Calculated properties

At the r²SCAN+U shifted to the HSE06 gap level, CrMoO4 in C2/c, no. 15 shows a b-axis refractive index at 589 nm of 2.68, a refractive index at 589 nm at 7° to the c axis of 2.72 and a n (λ = 589 nm, E nearly ⊥ bc) of 3.11.
According to r2SCAN, C15 TbMn2 in Fd-3m, no. 227 has an electron occupation of the 5d subshell per terbium atom of 2.5, a Tb 5d-band center vs. EF (occupied states) of -1.68 eV, an electron occupation of the 3d subshell per manganese atom of 5.5 and a Mn 3d-band center vs. EF (occupied states) of -3.33 eV.
At the r²SCAN+rVV10 level, YAuSnTe3 in P2_1/m, no. 11 shows a distance between the nearest gold and tellurium atoms of 2.72 Å, a distance between the nearest yttrium and tellurium atoms of 3.02 Å and a distance between the nearest tin and tellurium atoms of 3.12 Å.
At the r²SCAN+U level, CrAsO4 in Cmmm, no. 65 shows a mean net atomic charge of Cr from Bader analysis of 1.94 e, a mean net atomic charge of As from Bader analysis of 2.89 e and a mean net atomic charge of O from Bader analysis of -1.21 e.
According to r2SCAN, Sc2V4Cu3C3 in C2/c, no. 15 has an electric field gradient Vzz at Sc of 2.31 ×10²¹ V/m², a ηQ(Sc) of 0.43, an unsigned quadrupole coupling constant (QCC) of Sc of 12.3 MHz and a highest ν_NQR(Sc) of 2.59 MHz.
According to r2SCAN, UCo2 in Fd-3m has a saturation magnetic polarisation Js of 0.23 T and a degree of spin polarisation at the Fermi energy of 20 %.
At the r²SCAN + SOC level, Rb2NaNbSe4 in Fddd, no. 70 shows a r2SCAN band gap with spin-orbit coupling of 2.20 eV.
At the r2SCAN level, FrK(ClO4)2 in R-3m shows a distance between the nearest chlorine and oxygen atoms of 1.45 Å, a distance between the nearest potassium and oxygen atoms of 2.77 Å and a distance between the nearest francium and oxygen atoms of 3.39 Å.